First-principles data

TaNiP (space group Pnma) by r2SCAN+DMFT at 600 K with a fixed double counting, paramagnetic → energy gap from paramagnetic DMFT 0.0 eV, effective mass enhancement from dynamical mean-field theory 1.07, linear specific-heat coefficient γ (DMFT, per f.u.) 0.7 mJ/(mol K²), largest DMFT instantaneous on-site magnetic moment (z component) 0.96 Bohr magnetons, largest screened local moment along one axis from paramagnetic DMFT 0.00 Bohr magnetons
hexagonal Bi2Ti6P (space group #189) by r2SCAN+DMFT at 600 K with a fixed double counting, paramagnetic → energy gap from paramagnetic DMFT 0.0 eV, effective mass enhancement from dynamical mean-field theory 1.20, linear specific-heat coefficient γ (DMFT, per f.u.) 21.7 mJ/(mol K²), largest DMFT instantaneous on-site magnetic moment (z component) 1.63 Bohr magnetons, largest screened local moment along one axis from paramagnetic DMFT 0.20 Bohr magnetons
Co2PS3 (space group P21), double counting: fixed, bands: r2scan, kelvin: 600 by r2SCAN+DMFT at 600 K with no U on the anions and a fixed double counting, paramagnetic → energy gap from paramagnetic DMFT 0.0 eV, largest screened local moment along one axis from paramagnetic DMFT 0.47 Bohr magnetons, largest DMFT instantaneous on-site magnetic moment (z component) 1.36 Bohr magnetons
orthorhombic RhNi2Li (space group #65) by PBEsol+DMFT at 600 K with a fixed double counting, paramagnetic → energy gap from paramagnetic DMFT 0.0 eV, effective mass enhancement from dynamical mean-field theory 1.66, linear specific-heat coefficient γ (DMFT, per f.u.) 17.9 mJ/(mol K²), largest DMFT instantaneous on-site magnetic moment (z component) 1.21 Bohr magnetons, largest screened local moment along one axis from paramagnetic DMFT 0.21 Bohr magnetons
cubic FeMn2Si (space group #216) by PBEsol+DMFT at 600 K with a fixed double counting, paramagnetic → energy gap from paramagnetic DMFT 0.0 eV, largest DMFT instantaneous on-site magnetic moment (z component) 2.90 Bohr magnetons, long-time μ_loc (DMFT) 2.51 Bohr magnetons
rhombohedral Ga2Ti5C3 (space group #166) by r2SCAN+DMFT at 600 K with a fixed double counting, paramagnetic → energy gap from paramagnetic DMFT 0.0 eV, effective mass enhancement from dynamical mean-field theory 1.11, DMFT instantaneous local magnetic moment 1.531 Bohr magnetons
orthorhombic Ti2ZrN (space group #65) by r2SCAN+DMFT at 600 K with a fixed double counting, paramagnetic → energy gap from paramagnetic DMFT 0.0 eV, effective mass enhancement from dynamical mean-field theory 1.09, linear specific-heat coefficient γ (DMFT, per f.u.) 3.6 mJ/(mol K²), DMFT instantaneous local magnetic moment 1.544 Bohr magnetons, long-time μ_loc (DMFT) 0.08 Bohr magnetons
tetragonal Ti3Ge (space group #82), u: 4.1, double counting: fixed, bands: r2scan, kelvin: 600 by r2SCAN+DMFT at 600 K with U = 4.1 eV and a fixed double counting, paramagnetic → energy gap from paramagnetic DMFT 0.0 eV, effective mass enhancement from dynamical mean-field theory 1.21, linear specific-heat coefficient γ (DMFT, per f.u.) 11.0 mJ/(mol K²), largest screened local moment along one axis from paramagnetic DMFT 0.16 Bohr magnetons, largest DMFT instantaneous on-site magnetic moment (z component) 1.63 Bohr magnetons
trigonal CrZrAs2 (space group #164) by r2SCAN+DMFT at 600 K with a fixed double counting, paramagnetic → energy gap from paramagnetic DMFT 0.0 eV, largest DMFT instantaneous on-site magnetic moment (z component) 3.40 Bohr magnetons, largest screened local moment along one axis from paramagnetic DMFT 3.13 Bohr magnetons
τ-boride Al3Co20B6 by r2SCAN+DMFT at 600 K with a fixed double counting, paramagnetic → energy gap from paramagnetic DMFT 0.0 eV, largest DMFT instantaneous on-site magnetic moment (z component) 1.47 Bohr magnetons, largest screened local moment along one axis from paramagnetic DMFT 0.46 Bohr magnetons
orthorhombic FeHfSb (space group #62) by PBEsol+DMFT at 600 K with a fixed double counting, paramagnetic → energy gap from paramagnetic DMFT 0.0 eV, effective mass enhancement from dynamical mean-field theory 2.14, linear specific-heat coefficient γ (DMFT, per f.u.) 18.6 mJ/(mol K²), largest DMFT instantaneous on-site magnetic moment (z component) 1.87 Bohr magnetons, largest screened local moment along one axis from paramagnetic DMFT 0.82 Bohr magnetons
orthorhombic AlCoFe14 (space group #65) by PBEsol+DMFT at 600 K with a fixed double counting, paramagnetic → energy gap from paramagnetic DMFT 0.0 eV, largest DMFT instantaneous on-site magnetic moment (z component) 2.45 Bohr magnetons, largest screened local moment along one axis from paramagnetic DMFT 1.98 Bohr magnetons
Mn2SiB2 (space group Cmmm), double counting: following, bands: pbesol, kelvin: 600 by PBEsol+DMFT at 600 K, paramagnetic → energy gap from paramagnetic DMFT 0.0 eV, effective mass enhancement from dynamical mean-field theory 2.65, linear specific-heat coefficient γ (DMFT, per f.u.) 46.7 mJ/(mol K²), largest screened local moment along one axis from paramagnetic DMFT 0.96 Bohr magnetons, largest DMFT instantaneous on-site magnetic moment (z component) 2.10 Bohr magnetons
η-Ni3Mo3C by PBEsol+DMFT at 600 K with a fixed double counting, paramagnetic → energy gap from paramagnetic DMFT 0.0 eV, effective mass enhancement from dynamical mean-field theory 1.28, linear specific-heat coefficient γ (DMFT, per f.u.) 24.1 mJ/(mol K²), DMFT instantaneous local magnetic moment 1.763 Bohr magnetons, long-time μ_loc (DMFT) 0.13 Bohr magnetons
Pr2Ni3Ge5 (space group Ibam) by r2SCAN+DMFT at 600 K with a fixed double counting, paramagnetic (remark: 4f levels left out; 4f moments left out) → energy gap from paramagnetic DMFT 0.0 eV, effective mass enhancement from dynamical mean-field theory 1.12, linear specific-heat coefficient γ (DMFT, per f.u.) 7.6 mJ/(mol K²), largest DMFT instantaneous on-site magnetic moment (z component) 0.99 Bohr magnetons, largest screened local moment along one axis from paramagnetic DMFT 0.05 Bohr magnetons
orthorhombic Mn2NbB4 (space group #71) by PBEsol+DMFT at 600 K with a fixed double counting, paramagnetic → energy gap from paramagnetic DMFT 0.0 eV, largest DMFT instantaneous on-site magnetic moment (z component) 2.49 Bohr magnetons, long-time μ_loc (DMFT) 1.73 Bohr magnetons